formula  system  method  remark  interatomic distance from the attacked W center to the leaving-group O [Å]  r(W_attacked–N_molecule) [Å]  separation between the incoming molecule's N and the transferred H [Å]  distance d(O–H) between the leaving and transferred atoms [Å]
amorphous WO3  reaction W-O + NH3 → W-NH2 + H-O of one molecule with one W-O bond, at one 1.69 Å bond picked as typical, with the attacked W bonded to 6 O, and the leaving O to 1 W, with the molecule beside it, before it reacts  r²SCAN+rVV10  a learned potential made the glass; other bonds change too; its cells are open ones, with large voids  1.70  4.19  1.03  2.49